Calculated properties

DFT-r2SCAN run on non-crystalline InGaZnO4 formed by cooling at 3 kelvin per picosecond, In atom (neighbours O at 2.07, 2.11, 2.13, 2.20, 2.39 and 2.40 Å; nearest metal Zn at 2.84 Å; 5.5 Å from the defect) at an O vacancy with one H 2.8 Å away (charge 0; as H on metal; the missing O was bonded to 1 Ga and 3 Zn; the metals nearest to the vacant site are Zn at 1.9 Å, In at 2.2 Å, Zn at 2.6 Å, Zn at 2.7 Å and Zn at 3.1 Å) (remark: a learned potential made the glass; it may ionize in a larger cell; this form is never the stable one in HSE06) finished: net s spin on the atom (in its PAW sphere) = 0.002 electrons, net p spin on the atom (in its PAW sphere) = 0.001 electrons, net d spin on the atom (in its PAW sphere) = 0.000 electrons